Simulation summary

DFT-r2SCAN gives Ag4CuAuBi2Te8 (space group I-4m2) (on the lattice of Ag4CuAuV2Te8) a N(E) within ~0.4 eV of EF of 0.636 states/eV per atom.

DFT (LDA) predicts that PdF2 (space group Pa-3) has a N(E) within ~0.4 eV of EF of 0.723 states/eV per atom.

DFT-r2SCAN gives orthorhombic Pt₂NiZn (space group No. 47) (spins alternating (100) planes) a N(E) within ~0.4 eV of EF of 0.751 states/eV per atom, a maximum local spin moment of 0.931 μB and an energy with respect to the ferromagnetically initialized state of 67.86 meV per Ni atom.

DFT-r2SCAN predicts that rhombohedral Na₄Co₃IrTe₈ (space group No. 166) (on the lattice of Ag4Co3IrTe8) has a N(E) within ~0.4 eV of EF of 0.214 states/eV per atom.

DFT-PBEsol predicts that Co3Ni3GeSi5 (space group Pmm2) (-1.5% biaxial strain in the (001) plane, other dimensions held) has a N(E) within ~0.4 eV of EF of 0.406 states/eV per atom, a DOS spin polarization near EF of -18.11 %, a maximum local spin moment of 0.461 μB, an energy difference ΔE with respect to the unstrained lattice of 7.482 meV/atom and a ⟨σ∥⟩ (tension positive) of -7.243 GPa.

DFT-r2SCAN predicts that trigonal TaW₄MoAs₆ (space group No. 156) (+1.6% uniaxial strain along [0001]) has a N(E) within ~0.4 eV of EF of 0.984 states/eV per atom, an energy difference ΔE with respect to the unstrained lattice of 2.956 meV/atom and a stress along the uniaxial loading direction (positive for tension) of 3.134 GPa.

DFT-PBEsol predicts that orthorhombic Zr₄In₂AlGa (space group No. 65) (-1% biaxial strain in the (001) plane) (remark: doubtful: the average over energy may be far from the value at the Fermi level itself, and can even change the other way) has a N(E) within ~0.4 eV of EF of 0.666 states/eV per atom.

DFT-r2SCAN predicts that σ-Ta₂Al (space group No. 136) (+1% uniaxial strain along [100]) has a N(E) within ~0.4 eV of EF of 0.579 states/eV per atom, an energy difference ΔE with respect to the unstrained lattice of 1.477 meV/atom and a stress along the uniaxial loading direction (positive for tension) of 2.852 GPa.

DFT-r2SCAN predicts that rhombohedral AgNi₈In₃ (space group No. 160) (+1.5% biaxial strain in the (10-10) plane) has a N(E) within ~0.4 eV of EF of 1.059 states/eV per atom, an energy difference ΔE with respect to the unstrained lattice of 3.391 meV/atom and a ⟨σ∥⟩ (tension positive) of 2.709 GPa.

r²SCAN+D3(BJ) gives monoclinic MgAl₂Nb₆C₃ (space group No. 8) (Cm order with 33% unlike pairs) a N(E) within ~0.4 eV of EF of 0.389 states/eV per atom and an energy per atom referenced to the Cm-ordered phase with 67% unlike pairs of 6.112 meV/atom.

HSEsol gives trigonal Pb₃MnBi₂O₉ (space group No. 164) a N(E) within ~0.4 eV of EF of 0.069 states/eV per atom, a DOS spin polarization near EF of 11.04 % and a maximum local spin moment of 3.019 μB.

SOGGA gives Cu12Sn3Sb (space group Fmm2) (on the lattice of Ag12Sn3Sb) a N(E) within ~0.4 eV of EF of 0.315 states/eV per atom.

r²SCAN-L predicts that monoclinic GaAs₅ (space group No. 9) (at 8 GPa) has a N(E) within ~0.4 eV of EF of 0.318 states/eV per atom.

MS1 predicts that orthorhombic Cu₃TeF₈ (space group No. 21) has a N(E) within ~0.4 eV of EF of 0.437 states/eV per atom, a DOS spin polarization near EF of -40.22 % and a maximum local spin moment of 0.313 μB.

MS1 predicts that monoclinic Ca₃La₆BC₂Ga₃ (space group No. 12) (on the lattice of Ca3La6BC2Sn3) has a N(E) within ~0.4 eV of EF of 0.934 states/eV per atom.

AM05 predicts that trigonal HfNbMo₂N₄ (space group No. 164) (P-3m1 order with 0% unlike pairs) has a N(E) within ~0.4 eV of EF of 0.458 states/eV per atom.

DFT-PBEsol gives Ru2NiCuAl2 (space group P4mm) (at 5 GPa) a N(E) within ~0.4 eV of EF of 0.830 states/eV per atom.

DFT-r2SCAN gives tetragonal ScPd₄ZnGa₂ (space group No. 119) a N(E) within ~0.4 eV of EF of 0.322 states/eV per atom and an energy per atom referenced to the P4/mmm-ordered phase with 100% unlike pairs of -8.596 meV/atom.

v2-sregTM gives orthorhombic Ti₃VN₂ (space group No. 74) a N(E) within ~0.4 eV of EF of 0.573 states/eV per atom.

MS-B86bl gives NpSi2 (space group C2/c) a N(E) within ~0.4 eV of EF of 1.803 states/eV per atom and a maximum local spin moment of 3.594 μB.

TASK gives trigonal PbSi₅Ge₆ (space group No. 156) a N(E) within ~0.4 eV of EF of 0.115 states/eV per atom.

HISS gives tetragonal Fe₂Ni₉Pb (space group No. 123) a N(E) within ~0.4 eV of EF of 0.222 states/eV per atom, a DOS spin polarization near EF of 11.60 % and a maximum local spin moment of 3.624 μB.

DFT-r2SCAN gives tetragonal Fe₄PdPtB₄ (space group No. 83) (no spin) a N(E) within ~0.4 eV of EF of 1.099 states/eV per atom and an energy relative to the ferromagnetically initialized state of 665.0 meV per Fe atom.

DFT (LDA) gives Au7Ni2In2 (space group C2/m) a N(E) within ~0.4 eV of EF of 0.832 states/eV per atom.